ordered Cd0.5Zn0.5Se (space group P3m1, no. 156), fixed CdZnS2 cell
functional: PBE
frequency of the lowest Γ-point optical mode (negative values denote imaginary frequencies): 17.89 cm⁻¹

CuAu-type In0.5Ga0.5P
functional: PBE
frequency of the lowest Γ-point optical mode (negative values denote imaginary frequencies): 80.79 cm⁻¹